Simulation summary

HSE06 run on La4Al3InSe8 [Cm, #8] finished: mixing enthalpy with respect to Pmc21 LaInSe2 and Pmc21 LaAlSe2 = 2.370 meV atom⁻¹